1. P2O5-SiO2 glass with an atomic ratio Si:P of 8:1 (model composition Si$_{32}$P$_{4}$O$_{74}$), reaction P-O + CH3OH → P-OCH3 + H-O of one molecule with one P-O bond, at one 1.59 Å bond picked for a low product, with the attacked P bonded to 4 O, and the leaving O to 2 P at an angle of 132° to the bond, in the product: r2SCAN+rVV10 (remark: the glass is a bond-switching model) interatomic distance from the attacked P center to the leaving-group O 3.73 angstrom, P–O distance (attacked atom to the molecule's O) 1.56 angstrom, internuclear distance r from the transferred H to the O of the attacking molecule 3.50 angstrom, d(O_leaving–H_transferred) 1.03 angstrom